DFT results

PBEsol gives Ca-doped SrZrO$_{3}$ perovskite (6 Ca replacing Sr per 8 f.u.) (constant-strain, single-domain values at 0 K for one stress-free quasirandom P21/m structure, pseudocubic axes ordered a ≤ b ≤ c) (remark: not checked against measurements) a permittivity between fields of ±1 MV/cm (along a) of 51.6, a polarization induced by 1 MV/cm (along a) of 4.48 μC/cm² and an energy density stored at 1 MV/cm (along a) of 2.24 J/cm³.
rev-vdW-DF2 gives the reaction Co(acac)2(g) + 2 SiH2I2(g) → CoSi2(s) + 3 C2H2(g) + 4 CO(g) + 6 H2(g) + 2 I2(g) (acac: acetylacetonate) (remark: this method missed its lab check, putting depositions too far uphill) an electronic reaction energy of 14.05 eV, a reaction free energy with each gas at 1 bar (200 °C) of 4.62 eV, a reaction free energy with each gas at 1 bar (300 °C) of 2.97 eV and a reaction free energy with each gas at 1 bar (400 °C) of 1.31 eV.
r²SCAN+rVV10 gives a theta-Al$_{2}$O$_{3}$ (001) slab model (space group C2/m, 6 cation layers, no substrate) (2×1 slab with HCl adsorbed on both sides, 2 per 34 Å² on each, indexed to a 11.8 × 2.9 × 5.6 Å cell) (remark: not checked against measurements) a mean bond length of OH bound to 2 cations (at the surface) of 1.84 Å and a mean Bader charge of OH bound to 2 cations (at the surface) of -0.85 e.
r²SCAN+rVV10 predicts that tellurium substituted on the hafnium site at the 180° domain wall on (010) in ferroelectric Pca2_1 Hf$_{0.5}$Zr$_{0.5}$O$_{2}$ (for a defect in the 0 charge state at (0, 0, 0) of the nonpolar parent cell, one per 53 Å² of Pbca-like wall, tetragonal distortion inverted, polar layers in registry, cation layers alternating along c) has a shortest bond of Te (at its best place at the wall) of 1.97 Å, a Bader charge of Te (at its best place at the wall) of 2.49 e, a shortest bond of Te (in its preferred domain) of 1.97 Å and a Bader charge of Te (in its preferred domain) of 2.49 e.
scalar-relativistic CCSD(T) gives a single gas-phase pair of neutral Sc and Rb atoms (lowest-energy electronic solution found, vs. two non-interacting atoms) (remark: not checked against measurements) an interaction energy (1.5 Å apart) of 23.32 eV, an interaction energy (1.6 Å apart) of 16.67 eV, an interaction energy (1.8 Å apart) of 8.641 eV, an interaction energy (2 Å apart) of 4.560 eV, an interaction energy (2.2 Å apart) of 2.556 eV and an interaction energy (2.4 Å apart) of 1.550 eV.
r²SCAN+rVV10 predicts that beryllium- and tin-codoped wurtzite AlN, with 16.7% and 16.7% of cation sites occupied, respectively (zero pressure, one Al$_{32}$Be$_{8}$Sn$_{8}$N$_{48}$ SQS, single-domain state) has a clamped-ion piezoelectric constant e33 of -0.49 C/m², an internal-strain part of the piezoelectric constant e33 of 1.91 C/m² and a clamped-ion elastic constant C33 of 459 GPa.
B3LYP-D4/C-PCM predicts that the second intermediate in the aqueous cleavage of the Si-H bond of Si(OH)2F-H by F⁻ (3 further explicit waters, etchant at 1 mol/L, associative path; at this point: with the bond broken and a new group on the center) has a Si-H distance (bond to the leaving group) of 4.405 Å.
r²SCAN + dilute-defect thermodynamics gives a Mo antisite on the Al site (Mo$_\text{Al}$) in Al$_{5}$Mo (R$\bar{3}$c) (18e sublattice of Al) (remark: not checked against measurements) an effective formation energy at low temperature (stoichiometric crystal) of 2.39 eV.
r²SCAN+rVV10 with HSE06 band edges gives a substitutional Ru impurity at the Mo site (Ru$_\text{Mo}$) in molybdenite (molybdenum disulphide) (P6$_{3}$/mmc) (dopant-favourable growth limit, (Δμ_Ru, Δμ_Mo) = (-2.21, -2.97) eV with respect to the elements) (remark: a lower state may be missing; not checked against measurements) a formation energy with Fermi level at valence band top (charge -1) of 3.53 eV and a formation energy with Fermi level at valence band top (charge -2) of 5.27 eV.
B3LYP-D4/C-PCM gives the second transition state in the aqueous cleavage of the Si-Si bond of SiH(OH)2-SiH3 (a cluster model of silicon) by F⁻ (3 further explicit waters, etchant at 1 mol/L, associative path; at this point: Si-Si breaks and H transfer) a Si-Si distance (bond to the leaving group) of 3.343 Å and a magnitude of the imaginary frequency of 89 cm-1.
optB88-vdW//rev-vdW-DF2 gives CH$_{3}$CHCH$_{2}$* -> CH$_{3}$CHCH* + H* on γ-TiAl(110) with Al termination (remark: not checked against measurements) a reaction energy (each species adsorbed separately) of -0.49 eV.
HSE06 gives the vacancy–N complex (V$_\text{C}$–N$_\text{C}$) in 3C-silicon carbide (3C polytype, charge 0, spin 1/2, about Cs symmetry, nucleus: Si with 2 C at 2.01 to 2.02 Å and 3 Si at 2.37 to 2.64 Å, 2.63 Å from the atom with the most spin) a net spin on the atom (in its Voronoi cell) of 0.105 electrons, a net s spin on the atom (in its PAW sphere) of -0.010 electrons, a net p spin on the atom (in its PAW sphere) of 0.001 electrons and a net d spin on the atom (in its PAW sphere) of 0.029 electrons.